DFT results

Crystal & Symmetry & Theory & Remark & Enthalpy of mixing ΔH_mix from the Fm-3m end members ScS and ScP [meV/atom] \\
\hline
Sc2PS & P4/mmm & DFT-r2SCAN & doubtful & -54.73 \\